Computed values

According to r²SCAN, Y6Hf5N9 (R3m) has a ρ_calc of 8.88 g/cc, an E_hull (compound itself excluded from the hull) of 35 meV per atom, a cohesive energy (E_coh) of 6.74 eV/atom and a density of states at the Fermi level of 0.26 per eV per atom.

At the r²SCAN level, Sr₁₂Al₁₄O₃₂Te (I4̄, no. 82) shows a ρ_calc of 3.63 g/cc, an E_hull (compound itself excluded from the hull) of 10 meV per atom and a cohesive energy (E_coh) of 6.04 eV/atom.

According to r2SCAN+rVV10, La₂PtAs₂ (P6₃/mmc, no. 194) has a ρ_calc of 8.23 g/cc, an E_hull (compound itself excluded from the hull) of 10 meV per atom, a cohesive energy (E_coh) of 5.73 eV/atom and a density of states at the Fermi level of 0.14 per eV per atom.

According to r²SCAN, ScNbO₄ (P2/c, no. 13) has a ρ_calc of 4.24 g/cc, an E_hull (compound itself excluded from the hull) of 17 meV per atom and a cohesive energy (E_coh) of 6.96 eV/atom.

At the r²SCAN level, Ag4TiSn3Te8 (R-3m) shows a ρ_calc of 7.06 g/cc, an E_hull (compound itself excluded from the hull) of 51 meV per atom, a cohesive energy (E_coh) of 3.01 eV/atom and a density of states at the Fermi level of 0.24 per eV per atom.

At the r²SCAN level, Lu₇Zr₈N₁₆ (Cmcm, no. 63) shows a ρ_calc of 9.22 g/cc, an E_hull (compound itself excluded from the hull) of 8 meV per atom, a cohesive energy (E_coh) of 6.88 eV/atom and a density of states at the Fermi level of 0.17 per eV per atom.

At the r²SCAN level, Mg₃N₂ (R3̄c, no. 167) (ISPIN = 1) shows a ρ_calc of 2.80 g/cc and a cohesive energy (E_coh) of 3.81 eV/atom. In experiments on Mg3N2 (Ia-3), the cohesive energy is 442.96 kcal/mol (enthalpy of atomisation at 298.15 K). In experiments on Mg3N2 (body-centred cubic, Ia-3), the density is 2.71 g/cm³.

According to r²SCAN, Zr4Sb5 (P63/mcm) has a ρ_calc of 7.69 g/cc, an E_hull (compound itself excluded from the hull) of 196 meV per atom, a cohesive energy (E_coh) of 4.49 eV/atom and a density of states at the Fermi level of 0.63 per eV per atom.

According to r²SCAN, Co₇Ge₂Si₁₆ (R3̄m, no. 166) has a ρ_calc of 4.90 g/cc, an E_hull (compound itself excluded from the hull) of 38 meV per atom, a cohesive energy (E_coh) of 4.92 eV/atom and a density of states at the Fermi level of 0.26 per eV per atom.

At the r²SCAN level, Tc₈NiPd (Amm2, no. 38) shows a ρ_calc of 11.36 g/cc, an E_hull (compound itself excluded from the hull) of 37 meV per atom, a cohesive energy (E_coh) of 5.93 eV/atom and a density of states at the Fermi level of 0.71 per eV per atom.

According to r²SCAN, SrIr3Te6 (P-31m) has a ρ_calc of 7.82 g/cc, an E_hull (compound itself excluded from the hull) of 109 meV per atom, a cohesive energy (E_coh) of 4.24 eV/atom and a density of states at the Fermi level of 0.63 per eV per atom.

At the rev-vdW-DF2 level, gudmundite (FeSbS) shows a ρ_calc of 7.03 g/cc and an E_hull (compound itself excluded from the hull) of -67 meV per atom. Experimentally, it has a density of 6.95 g/cm³ (gudmundite, calculated from X-ray cell).

According to r²SCAN, Ta₂Co₅Ir (P4/mmm, no. 123) has a ρ_calc of 14.12 g/cc, a cohesive energy (E_coh) of 6.02 eV/atom and a density of states at the Fermi level of 0.482 per eV per atom.

At the r²SCAN level, Al₂TeS₄ (P4/mcc, no. 124) shows a ρ_calc of 2.96 g/cc, a cohesive energy (E_coh) of 3.79 eV/atom and a density of states at the Fermi level of 0.401 per eV per atom.

At the r²SCAN level, Mn₈Pt₇Si (I4/mmm, no. 139) shows a ρ_calc of 13.11 g/cc, an E_hull (compound itself excluded from the hull) of 43 meV per atom, a cohesive energy (E_coh) of 5.06 eV/atom and a density of states at the Fermi level of 0.39 per eV per atom.

At the r²SCAN level, PoO₂ (Fm3̄m, no. 225) shows a ρ_calc of 9.85 g/cc and a cohesive energy (E_coh) of 3.60 eV/atom. In experiments on it, the density is 8.9 g/cm³ (cubic, 298 K).

At the r²SCAN level, AgInO₂ (R3̄m, no. 166) (ISPIN = 1) shows a ρ_calc of 7.97 g/cc and a density of states at the Fermi level of 0.042 per eV per atom.

According to r²SCAN, ScCo2 (Fd-3m) has a ρ_calc of 6.59 g/cc, an E_hull (compound itself excluded from the hull) of -49 meV per atom, a cohesive energy (E_coh) of 4.77 eV/atom and a density of states at the Fermi level of 0.98 per eV per atom.

According to r2SCAN+U, CsCuMo₂O₈ (P3̄, no. 147) has a ρ_calc of 4.12 g/cc and an E_hull (compound itself excluded from the hull) of 43 meV per atom.

At the r²SCAN level, Ta₁₀NbPd (Cmmm, no. 65) shows a ρ_calc of 15.40 g/cc, an E_hull (compound itself excluded from the hull) of 17 meV per atom, a cohesive energy (E_coh) of 7.57 eV/atom and a density of states at the Fermi level of 0.86 per eV per atom.

At the r²SCAN level, KHf₃TaC₃S₂ (R3m, no. 160) shows a ρ_calc of 9.30 g/cc, an E_hull (compound itself excluded from the hull) of 59 meV per atom, a cohesive energy (E_coh) of 6.90 eV/atom and a density of states at the Fermi level of 0.11 per eV per atom.

According to r²SCAN, PbSc2S4 (Pnma) has a ρ_calc of 4.65 g/cc, an E_hull (compound itself excluded from the hull) of -5 meV per atom and a cohesive energy (E_coh) of 5.01 eV/atom. In experiments on PbSc2S4 (orthorhombic), the density is 4.711 g/cm³ (X-ray density).

At the r²SCAN level, RbSbO2 (P3121) shows a ρ_calc of 5.09 g/cc and a cohesive energy (E_coh) of 3.83 eV/atom.

At the r2SCAN+rVV10 level, Na₃HI₂ (Immm, no. 71) (ISPIN = 1) shows a ρ_calc of 3.29 g/cc and a cohesive energy (E_coh) of 2.47 eV/atom.